## Lu_ad on Al/Lu-terminated L1_2-Al₃Lu(111), bulk-terminated surface
RPBE + transition-state theory with r2SCAN vibrations results
remark: the same calculation in r2SCAN missed its lab check on pure metals' adatoms; this ideal face wouldn't be stable in equilibrium
log10[D_defect (cm²/s)] at T = 300 °C: -6.0
log10 of the surface mass-transport diffusivity δD (cm³/s) at 100 °C, stoichiometric crystal: -32.6
log10 of the surface mass-transport diffusivity δD (cm³/s) at 300 °C, stoichiometric crystal: -24.6
log10 of the surface mass-transport diffusivity δD (cm³/s) at 400 °C, stoichiometric crystal: -22.4

## Pt(MeCp)Me3 adsorbed on bare Cu(111), molecular adsorption, coverage 1.14 nm⁻²
r2SCAN+rVV10 results
remark: this method missed its lab check
adsorption energy, defined as E(adsorbate/surface) − E(surface) − E(free adsorbate): -0.94 eV

## atomic Cl adsorbed on Mo(110) precovered with 7.1 N per nm², 1.12 nm² cell
optB88-vdW//rev-vdW-DF2 results
remark: the same calculation in rev-vdW-DF2 missed its lab check on clean surfaces; the layer rearranges into a higher form than its reference, and a lower one may exist
energy of adsorption (negative = exothermic): -3.75 eV
adsorption energy difference from the bare surface (positive if weaker): 0.62 eV

## wurtzite-structure AlN with 41.7% of its cation sites occupied by Er, fully relaxed, single Al₂₈Er₂₀N₄₈ SQS, single domain
PBEsol results
remark: the same calculation in r2SCAN+rVV10 missed its lab check
piezoelectric coefficient d33: 28.3 pm/V
piezoelectric coefficient d31: -11.7 pm/V
piezoelectric coefficient d15: -4.8 pm/V
clamped-film piezoelectric coefficient d33,f along c: 12.57 pm/V

## interstitial H in amorphous Ga-Zn-O with an Ga/Zn atomic ratio of 1/2, two H–Zn bonds (1.60 Å, 1.97 Å), first O neighbour of H at 2.40 Å, defect in the -1 charge state
r²SCAN results
remark: a learned potential made the glass; this method's wavenumbers just missed their lab check
wavenumber of the stiffest harmonic H mode: 1648 1/cm
Bader charge of the hydrogen atom: -0.46 e

## TiN in Fm3̄m, (7 1̄ 1) free surface, unreconstructed vicinal with (100) terraces, next-to-lowest-energy edge termination in PBEsol with chemical potentials halfway between their limits, least coordinated site 3-coordinate Ti, 0.5 N missing per repeat compared with bulk and terraces
r2SCAN+rVV10 on rescaled PBEsol geometries results
remark: not checked against measurements; run without spin, though a magnetic state lies lower
electron work function: 3.23 eV

## (101) surface of α-cristobalite SiO₂ with 4.9 Si–H bonds per nm², aniline adsorbed, supercell area of 1.63 nm²
r2SCAN+rVV10 results
difference in cell dipole moment, after minus before adsorption (positive if its positive end points outward): -0.16 e Å
zero-point energy (ZPE) contribution to the adsorption energy: 0.03 eV
entropy of adsorption in the harmonic approximation at 250 °C and 1 bar: -161 J/(mol K)

## zinc-blende GaAs, vacancy on the As sublattice, N_defect = 1e20 cm^-3, charge state +1, free-carrier scattering omitted
HSE06 (partly with r2SCAN force constants) + T-matrix and Boltzmann transport results
remark: the same calculation in r2SCAN missed its lab check on dopants that give free carriers; the defect's scattering is probably a little low; a lower structure may have been missed; this charge state may not be the stable one
lattice thermal conductivity (LTC) at T = 200 K: 21.9 W m⁻¹ K⁻¹
lattice thermal conductivity (LTC) at T = 400 K: 13.9 W m⁻¹ K⁻¹
lattice thermal conductivity (LTC) at T = 600 K: 10.4 W m⁻¹ K⁻¹

## near-interface N vacancy in Al₂O₃/GaN(0001), 1.5 Å into the GaN from interface 1 (Ga-face (0001) GaN against Al₂O₃), site bonded to 4 Ga
HSE06 results
remark: one site in one model; one charge is only metastable; not converged with the cell's size; this method missed its lab check
thermodynamic charge transition level ε(-1/-2) referenced to the GaN valence band maximum: 4.12 eV
(-1/-2) charge transition level below the CBM of GaN: -0.91 eV
trap energy E_T − E_V for the -1/-2 transition, with respect to the a-Al₂O₃ valence band: 4.53 eV
trap level (-1/-2) below E_C of a-Al₂O₃: 0.90 eV
thermodynamic charge transition level ε(-1/-3) referenced to the GaN valence band maximum: 4.09 eV
(-1/-3) charge transition level below the CBM of GaN: -0.88 eV

## bilayer of GaSe-type In2SSe (S-In-In-Se from the bottom) on InSe in AbbA AbbA stacking, registry given bottom first, anions in caps, strained to a shared lattice constant a
optB86b-vdW results
remark: not checked against measurements; sensitive to the choice of valence shells
stacking energy relative to AbbA BccB: 95.30 meV per unit cell
d_int (distance between the layers' facing atomic planes): 3.725 Å

## NiSi in Pnma, free-standing (100) nanofilm (thickness 0.77 nm), 12 atomic layers thick, terminated on each side by Si 0.87 Å above the next Ni plane before relaxation, ordered top-side F adsorption at 5.4×10¹⁴ atoms/cm², [010] transport at 300 K
PBEsol on rescaled r2SCAN geometries results
remark: not checked against measurements
ballistic conductance per unit width G/W: 5.88 G₀/nm
ballistic Landauer conductance per cross-sectional area G/A: 0.595 ×10¹⁵ S/m²
ballistic conductance per area normalized to the bulk value: 1.03
ratio of electrical conductivity to that of the bulk for a common constant relaxation time: 0.623
ballistic conductance normalised by that of the bare film for the same transport direction: 0.901

## (Ga, Sb) co-doped anatase TiO₂ (4 Ga_Ti + 4 Sb_Ti in 8 f.u.), lowest-energy configuration in the search, zero-stress geometry, symmetry P2/c, a ≤ b along the parent anatase axes
PBEsol results
remark: the same calculation in PBEsol on the r2SCAN+rVV10 structure missed its lab check
optical dielectric constant along the a axis: 4.20
optical dielectric constant along the b axis: 4.20
c-axis electronic dielectric constant: 4.24

## one F atom replacing one O atom in amorphous In-Ga-Zn oxide (In:Ga:Zn atomic ratio 1:3:2), O site, original bond lengths 1.89 Å (Ga) and 1.99, 1.99, 2.00 Å (Zn)
HISS results
remark: a learned potential made the glass; not checked against measurements; one site in one model
reaction energy ΔE for V_O (charge 0) + ½F₂ → filled site (charge +1) with E_F at the conduction band minimum (negative if favourable): -4.39 eV
reaction energy ΔE for V_O (charge +2) + ½F₂ → filled site (charge +1) with E_F at the conduction band minimum (negative if favourable): -4.84 eV

## hydroxylated monoclinic ZrO2(-111), with 4.5 bridging OH per nm², reaction O-H* + Ru(tmm)(CO)3 → O-Ru(CO)3(tmm·H)* (Ru(tmm)(CO)3 = tricarbonyl(trimethylenemethane)ruthenium) at a full inhibitor layer of butanethiol (bound by BuSH + OH* → C4H9S* + H2O; 3.0 per nm²), 1.33 nm² cell, gas at 10 Pa
transition-state theory on rev-vdW-DF2//r2SCAN+rVV10 results
remark: not checked against measurements; other bonds change too; the product can fall back, so it assumes a further step that takes 1 s; with estimated vibrations
lg(r_net / s⁻¹) per site, competing pathways excluded, T = 150 °C: -15.5
lg(r_net / s⁻¹) per site, competing pathways excluded, T = 250 °C: -15.1
lg(r_net / s⁻¹) per site, competing pathways excluded, T = 350 °C: -14.8

## B–Lu pair (neutral atoms, isolated), lowest of the calculated electronic states
scalar-relativistic r2SCAN results
highest occupied molecular orbital (HOMO) energy at r = 1.6 Å: -3.31 eV
highest occupied molecular orbital (HOMO) energy at r = 1.8 Å: -3.89 eV
highest occupied molecular orbital (HOMO) energy at r = 2 Å: -4.30 eV

## Hf₀.₅Zr₀.₅O₂:Lu (Pca2₁, 6.25% cation-site substitution, 1.56% of O sites vacant for charge balance), cell relaxed to zero stress, single Hf₁₅Zr₁₅Lu₂O₆₃ SQS, all units switched together via the tetragonal structure
r2SCAN+rVV10 results
mean anion displacement relative to the cations: 0.539 Å
path-averaged effective charge of an anion: -1.96 e

## F-terminated α-Al₂O₃(0001) (15.3 F/nm²), ligand transfer F* + AlCl(CH3)2 → CH3* + AlFCl(CH3), which hands CH3 to a top Al atom (originally bonded to 3 O and 3 F), cell area 1.37 nm²
r2SCAN+rVV10 results
remark: this method missed its lab check on barriers; a surface atom is also pulled from its site
E(TS) − E(adsorbed state): 1.70 eV
E_TS relative to the separated reactants: 1.30 eV
barrier for the reverse step, starting from the adsorbed products: 0.74 eV

## a-InGaO (In:Ga = 1:1), O atom (bonded to 1 In and 3 Ga; 3.04 Å from the defect) at an O vacancy (charge 0; the missing O was bonded to 1 In and 2 Ga; nearest metals Ga at 1.7 Å, Ga at 1.7 Å, In at 2.5 Å, In at 2.9 Å and Ga at 3.2 Å)
r²SCAN results
remark: such values missed their lab check; a learned potential made the glass
C_Q(¹⁷O): 3.82 MHz
asymmetry parameter of the nuclear quadrupole interaction: 0.70

## a-InGaO (In:Ga = 3:1), Ga atom (bonded to 5 O at 1.86 to 1.99 Å), no defects, quench #4
r2SCAN with semicore states results
remark: such values missed their lab check; a learned potential made the glass
C_Q (e²qQ/h) of ⁷¹Ga: 17.7 MHz

## elementary step CH₃CH(CH₃)CH₃* → CH₃C(CH₃)CH₃* + H* on the Ru/Si-terminated (110) surface of RuSi in the CsCl structure type
harmonic transition-state theory on r2SCAN+rVV10//rev-vdW-DF2 results
remark: the same calculation in rev-vdW-DF2 missed its lab check on barriers
log10 of the rate constant of the forward reaction in s⁻¹ at 200 °C: -0.8
log10 of the rate constant of the forward reaction in s⁻¹ at 300 °C: 1.4
log10 of the rate constant of the forward reaction in s⁻¹ at 400 °C: 3.1
log10 of the backward rate constant in site⁻¹ s⁻¹ at 300 °C and unit coverages: 7.6
log10 γ at 300 °C, γ = reaction probability per gas-surface collision: -9.3

## bare Ru(0001), inhibitor layer of hexamethyldisilazane (bound by SiMe3(NHSiMe3) → Si2C6H18N* + ½ H2), 1.57 nm² cell
RPBE//r2SCAN+rVV10 results
remark: r2SCAN+rVV10 missed its lab check on layers' densities and losses; its electronic state is in doubt
coverage-dependent reaction energy per added molecule (1.9 to 2.5 molecules per nm²): 2.16 eV

## an isolated pair of neutral F and Os atoms, lowest electronic state found, spin-unrestricted
scalar-relativistic LDA results
remark: unlike r2SCAN's
net number of unpaired spins at a separation of 0.6 Å: 1

## W in Im3̄m, W-site Pd impurity at the screw dislocation (b = 1/2⟨111⟩), b = 1/2⟨111⟩, ξ ∥ ⟨111⟩, defect repeated periodically every 8.2 Å along the line
r2SCAN on PBEsol geometries results
remark: this method missed its lab check
defect–dislocation binding energy, positive for attraction: 1.22 eV

## [CdCl₄]²⁻(aq), singlet tetrahedral complex
B3LYP-D4/C-PCM with no outer waters results
length of the Cd–Cl bond: 2.521 Å